Calculated properties

AlN (wurtzite), B content 8.33% and Y content 8.33% of cation sites (single-domain, fully relaxed Al40B4Y4N48 supercell, one special quasi-random structure) was studied in r²SCAN (remark: not checked against measurements), where its e33 equals 1.67 C/m², its e31 equals -0.46 C/m², its e15 equals -0.31 C/m² and its clamped-film piezoelectric coefficient e31,f equals -1.06 C/m².